{"formula": "AlZn₄Au₅", "sg": "P4/mmm, #123", "case": "silver substitutional on zinc (AgZn) (next to 1 Al, 8 Au and 5 Zn), 1 of 16 replaced", "xc": "DFT-r2SCAN", "remark": "doubtful: the k-mesh, or the interpolation on it, may be too coarse", "cell parameter a [Å]": 3.225, "c-axis length [Å]": 15.18}
{"formula": "scandium monoselenide", "sg": "P6₃/mmc, #194", "case": "neutral selenium vacancy (VSe) (site 2 of 2), Sc-rich limit, 32-atom supercell", "xc": "DFT-PBEsol", "formation energy [eV]": 0.84}
{"formula": "Nb₄TiC₄", "sg": "I4/m, #87", "case": "neutral titanium vacancy (VTi), 36 atoms/cell", "xc": "DFT-HSE06", "mean density of states in a window of roughly ±0.4 eV centred on EF [states/eV per atom]": 0.255}
{"formula": "AgNbHf₂(110) surface", "sg": "P4/mmm, #123", "case": "4.8 Å thick film", "xc": "HISS", "mean density of states in a window of roughly ±0.2 eV centred on EF [states/eV per atom]": 1.131}
{"formula": "AgYSe₂(100) surface", "sg": "P4̄2₁m, #113", "case": "6.6 Å thick film", "xc": "DFT-r2SCAN", "E_vac − E_VBM [eV]": 6.43}
{"formula": "Nb5Ga2Sb", "sg": "I4/mcm", "case": "neutral C interstitial, 32-atom cell", "xc": "DFT-HSE06", "mean density of states in a window of roughly ±0.4 eV centred on EF [states/eV per atom]": 0.285}
{"formula": "InIr₇", "sg": "Fm3̄m, #225", "case": "neutral indium vacancy (VIn), In-rich limit, 32-atom supercell", "xc": "DFT-HSE06", "remark": "doubtful: it includes the strain energy of another functional's geometry", "formation energy [eV]": 2.06}
{"formula": "niobium phosphide", "sg": "P2₁/m, #11", "xc": "DFT-r2SCAN", "atomic volume [A^3/atom]": 15.4}
{"formula": "MoHfSb", "sg": "I4/mmm, #139", "case": "neutral antisite hafnium on the molybdenum sublattice (HfMo), 30 atoms/cell", "xc": "optB88-vdW", "mean density of states in a window of roughly ±0.4 eV centred on EF [states/eV per atom]": 0.402}
{"formula": "Al₂Ga₂Pt₃IrZr₄", "sg": "Imm2, #44", "xc": "SOGGA", "remark": "doubtful: it includes the strain energy of another functional's geometry", "E_form [eV/atom]": -0.90}
{"formula": "La₈Si₅As", "sg": "I4̄, #82", "case": "neutral interstitial xenon atom (Xeᵢ), 28-atom host supercell, chemical potentials taken from the elemental phases", "xc": "DFT-r2SCAN", "formation energy [eV]": 4.02}
{"formula": "PbHg₂Mg₂Ge₃As₈", "sg": "C2, #5", "xc": "MS2", "remark": "doubtful: it includes the strain energy of another functional's geometry", "ΔH_mix relative to MgHgPb₂As₄ (I4̄) and MgHgGe₂As₄ (I4̄) [meV/atom]": 10.03}
{"formula": "Pb₅S₂SeTe₂(010) surface", "sg": "Imm2, #44", "case": "9.3 Å thick film", "xc": "DFT-HSE06", "γ_surf [J m⁻²]": 0.17}
{"formula": "In7AlAs8", "sg": "I-4m2", "case": "neutral In vacancy (site 1 of 3), 32-atom cell, from the pure elements", "xc": "DFT-r2SCAN", "remark": "doubtful: it includes the strain energy of another functional's geometry", "formation energy [eV]": 3.81}
{"formula": "SnCu₂GeO₆", "sg": "Pmm2, #25", "xc": "PBEsol+D3(BJ)", "mean density of states in a window of roughly ±0.4 eV centred on EF [states/eV per atom]": 0.394}
{"formula": "tungsten trioxide", "sg": "P6₃cm, #185", "case": "nitrogen substitutional on oxygen (NO) (next to 1 W), 1 of 18 replaced", "xc": "TPSS", "remark": "doubtful", "calculated width of the largest electronic gap close to EF [eV]": 0.850, "measured": "undoped WO3 (phase not stated): band gap 2.8 eV (orthorhombic)"}
{"formula": "ReW₂O₉", "sg": "Cmmm, #65", "xc": "optB88-vdW", "mean density of states in a window of roughly ±0.4 eV centred on EF [states/eV per atom]": 0.155}
{"formula": "Rh₈Ir(001) surface", "sg": "I4/mmm, #139", "case": "7.6 Å thick film", "xc": "DFT (LDA)", "calculated VBM–CBM gap [eV]": 0.00}
{"formula": "matlockite-type gadolinium oxychloride(100) surface", "case": "9.7 Å thick film", "xc": "DFT-PBEsol", "largest single-site spin moment (m_max) [μ_B]": 6.856}
{"formula": "SnPtS₄", "sg": "C2/m, #12", "xc": "r2SCAN+D3(BJ)", "arithmetic mean of the Voigt and Reuss shear moduli [GPa]": 29.94, "E_VRH [GPa]": 73.89, "polycrystalline Poisson's ratio ν (Hill average)": 0.234}
{"formula": "Ti6Rh7Al16", "sg": "Fm-3m", "case": "Pt substituting for Rh (site 1 of 2), 1 in 7", "xc": "DFT-r2SCAN", "cell parameter a [Å]": 12.07, "average distance from the dopant site to its 8 nearest neighbors [Å]": 2.537, "ΔV/V (per-atom volumes) [%]": 0.629}
{"formula": "inverse perovskite PbYb₃O", "case": "scandium substitutional on ytterbium (ScYb), x_Sc = 8.33%", "xc": "DFT-PBEsol", "remark": "doubtful: the average over energy may be far from the value at the Fermi level itself, and can even change the other way", "mean density of states in a window of roughly ±0.4 eV centred on EF [states/eV per atom]": 2.759}
{"formula": "CrScNa₂Se₄", "sg": "P2/m, #10", "case": "arsenic substitutional on selenium (AsSe) (next to 1 Cr, 3 Na and 2 Sc), 1 of 16 replaced", "xc": "r2SCAN+rVV10", "net spin magnetisation per cell [μ_B]": 11, "largest single-site spin moment (m_max) [μ_B]": 3.064}
{"formula": "trigonal BaSi2", "sg": "P-3m1", "xc": "rMS-RPBEl", "calculated VBM–CBM gap [eV]": 0.00, "measured": "BaSi2 (phase not stated): band gap 1.3 eV (approximate value)"}
{"formula": "Lu₃LaTe₂SeS", "sg": "Pm, #6", "xc": "DFT-r2SCAN", "volumetric mass density [g cm⁻³]": 8.355, "mean NN distance [Å]": 2.788, "cell parameter a [Å]": 7.237, "b-axis length [Å]": 4.072, "c-axis length [Å]": 7.329, "conventional-cell β [°]": 108.6}
{"formula": "Mo₃WS₄Se₄", "sg": "Imm2, #44", "xc": "DFT-HSE06", "calculated width of the largest electronic gap close to EF [eV]": 1.493, "calculated energy gap between occupied and unoccupied states [eV]": 1.493}
{"formula": "Al₂CoFe₄", "sg": "R3̄m, #166", "case": "mercury substitutional on aluminum (HgAl), 1 of 8 replaced", "xc": "PBEsol+DMFT", "largest paramagnetic-state d-shell local moment at long times [μ_B]": 1.987, "maximum equal-time d-shell moment [μ_B]": 2.418}
{"formula": "Ga₃AlBa₆Ge₂Si₂", "sg": "P1, #1", "xc": "MACE-MPA-0 (machine-learned potential)", "ΔH_mix relative to Ba₃Al₂GeSi (C2/c) and Ba₃Ga₂GeSi (C2/c) [meV/atom]": -0.708}
{"formula": "LaCa₃Ge₂(110) surface", "sg": "Pmc2₁, #26", "case": "12.7 Å thick film", "xc": "DFT-r2SCAN", "mean NN distance [Å]": 2.968, "film thickness t from the outermost nuclear positions [Å]": 11.88, "minimum nearest-neighbour distance [Å]": 2.832}
{"formula": "Pb₇S₃Se₃Te", "sg": "Cm, #8", "case": "sodium substitutional on lead (NaPb) (site 2 of 7), 1 of 21 replaced", "xc": "DFT (LDA)", "remark": "doubtful: it includes the strain energy of another functional's geometry", "energy of substitution [eV]": -0.85}
{"formula": "TaWCN", "sg": "P-6m2", "case": "(11-20) surface, 4.4 Å film", "xc": "DFT-r2SCAN", "mean density of states in a window of roughly ±0.2 eV centred on EF [states/eV per atom]": 0.702}
{"formula": "In₅Ag₂Sr", "case": "film, in (010) orientation,, slab thickness of about 12 Å, indexed in the ordered cell, In atoms nearest the surface replaced with Tl", "xc": "DFT-HSE06", "work function Φ [eV]": 3.81}